With PBEsol, we obtain for Cs2Ag2SeTe (P4mm) a formation energy per atom of -0.6 eV per atom. With SevenNet-0+D3(BJ) (machine-learned potential), we obtain for BaRhSbO₆ (#149) a formation energy per atom of -1.6 eV per atom. With r2SCAN+SOC, we obtain for YHf₂N₃ (#139) a formation energy per atom of -1.9 eV per atom. With r2SCAN, we obtain for NaLiNb2O4 (P-6m2) (2 + 2 superlattice) a formation energy per atom of -2.6 eV per atom.